We ran mBJ on trigonal Mg4CdZnO6 (magnesium cadmium zinc oxide) (space group P-3m1) and found that its R(589 nm) is 7.098 %, its RI at 589 nm is 1.726, its optical constant k at λ = 589 nm is 0.000, its RI at 193 nm is 1.891 and its optical constant k at λ = 193 nm is 0.332. When B5N3As2 (space group Imm2) is calculated with rSCAN, the R(589 nm) is 22.07 %, the optical constant k at λ = 589 nm is 0.042, the RI at 193 nm is 3.404 and the optical constant k at λ = 193 nm is 1.555.